Calculated properties

orthorhombic Cu2Ca [Imma], lattice parameters set to CaAu2 values | HSE06 (remark: without LO-TO splitting) | highest phonon wavenumber at q = 0 (without LO–TO splitting): 182 cm⁻¹
tetragonal Al4Fe5Si [P4/mmm], +3% biaxial strain parallel to (110) | PET-OMat-S (machine-learned potential) | volume: 12.0 Å³ per atom
cubic CoMn2Ge [F-43m], -3% biaxial strain parallel to (001) | r2SCAN (remark: doubtful: two programs disagree under PBEsol; without LO-TO splitting) | highest phonon wavenumber at q = 0 (without LO–TO splitting): 286 cm⁻¹
orthorhombic GaIn2Co6Cr3 [Immm] | HSE06 (remark: doubtful) | alloy formation enthalpy from the Fm-3m parent compounds CrCo2In and CrCo2Ga: 7.522 meV atom⁻¹